DFT results

| Crystal | Space group | Method | Result |
|---|---|---|---|
| tetragonal Cu9Pt2Pd | P4/mmm, no. 123 | r2SCAN | nearest-neighbour Cu–Cu distance 2.60 Å; minimum Pd–Cu interatomic distance 2.60 Å; minimum Pt–Cu interatomic distance 2.60 Å |
| CsCrAs2O7 | P21/c | r2SCAN+U shifted to the HSE06 gap | n(0) 1.76; electronic contribution to the dielectric constant 3.09; refractive index at 589 nm 1.78; long-wavelength birefringence 0.027; birefringence at a wavelength of 589 nm 0.029; V-number 42 |
| La3Ni2Rh6Pt | R-3m | r2SCAN | N_5d(EF) of La in states/(eV·La atom) 0.24; N_4f(EF) of La in states/(eV·La atom) 0.043; N_3d(EF) of Ni in states/(eV·Ni atom) 0.73; N_4d(EF) of Rh in states/(eV·Rh atom) 0.66; N_5d(EF) of Pt in states/(eV·Pt atom) 0.25 |
| Ra2InO3Cl | P4/nmm | r2SCAN shifted to the HSE06 gap | n⊥c (λ = 589 nm) 2.00; refractive index along the c axis at 589 nm 1.97 |
| tetragonal Ag2Pd5Fe | I4/mmm, no. 139 | r2SCAN | max. atomic-sphere spin moment ms 3.60 Bohr magnetons |
| trigonal Al2Au2MgLa | P-3m1, no. 164 | r2SCAN | N_5d(EF) of La in states/(eV·La atom) 1.23; N_4f(EF) of La in states/(eV·La atom) 0.076; N_5d(EF) of Au in states/(eV·Au atom) 0.098; N_3p(EF) of Al in states/(eV·Al atom) 0.53 |
| tetragonal lead monoxide | I4/m, no. 87 | r2SCAN+rVV10 | average Bader charge of Pb 1.22 e; average Bader charge of O -1.22 e |
| ZnGaCr4S8 | F-43m | r2SCAN | interband imaginary permittivity ε″ at 0.5 eV 2.7; interband imaginary permittivity ε″ at 0.75 eV 4.0; interband imaginary permittivity ε″ at 1 eV 1.8; interband imaginary permittivity ε″ at 1.25 eV 0.38; interband imaginary permittivity ε″ at 1.5 eV 0.32; interband imaginary permittivity ε″ at 2 eV 2.2 |
| tetragonal RuMg2LaBa | P4/mmm, no. 123 | r2SCAN | real part of the dielectric constant at a wavelength of 633 nm 2.2; imaginary relative permittivity (2nk) at 633 nm 12 |
| orthorhombic Ag2TlAsS4 | I222, no. 23 | r2SCAN shifted to the HSE06 gap | real part of the refractive index for E ∥ a at 589 nm 2.84; refractive index for 589 nm light polarised parallel to the b-axis 2.84; refractive index along the c axis at 589 nm 2.69 |
| trigonal Pa2RaS6 | P-31m, no. 162 | r2SCAN+rVV10 | electron occupation of the 6d subshell per protactinium atom 2.7; electron occupation of the 5f subshell per protactinium atom 1.6; VBM-referenced center of mass of the occupied Pa 5f partial DOS -1.00 eV; electron occupation of the 3p subshell per sulfur atom 4.5; VBM-referenced center of mass of the occupied S 3p partial DOS -1.52 eV |
| tetragonal Nb2CaK2O7 | I4/mmm, no. 139 | r2SCAN shifted to the HSE06 gap | n⊥c (λ = 589 nm) 2.05; refractive index along the c axis at 589 nm 2.11 |